{"compound": "PtSe₂", "system": "ultrathin sheet", "method": "revPBE", "electron affinity [eV]": 4.09}
{"compound": "(010) monoclinic Si₂CGe surface", "space_group": "Cm", "system": "6.8-Å-thick slab", "method": "PBEsol+D3(BJ)", "ionization energy [eV]": 4.99}